{"compound": "α-Co", "system": "(0001) surface plane, 18.1 Å slab", "method": "WC", "density of states within about 0.2 eV of the Fermi energy [states/eV per atom]": 0.900, "spin polarization P close to the Fermi level [%]": -64.76, "highest spin magnetic moment among all atomic sites [Bohr magnetons]": 1.750}
{"compound": "GaNbSi2", "space_group": "P21", "method": "GGA-PBEsol", "density of states within about 0.2 eV of the Fermi energy [states/eV per atom]": 0.330}